First-principles data

Al<sub>3</sub>In<sub>2</sub>As<sub>5</sub> [Imm2, No. 44] by DFT-PBE -> calculated band gap 0.78 eV